First-principles data

r2SCAN+rVV10 gives Co on Zr's site in free-standing monolayer 1T-ZrS2 (remark: a lower bound, as the guest's own compounds aren't counted; not checked against measurements) a formation energy when neutral (Zr-rich, with Co from hcp Co) of 5.91 eV and a formation energy when neutral (S-rich, with Co from hcp Co) of 0.72 eV.

r2SCAN+rVV10 gives the Ni-adatom defect on free-standing monolayer GeSe in the puckered phase (remark: the same atoms are lower as another defect; not checked against measurements) a formation energy when neutral (from fcc Ni) of 1.29 eV.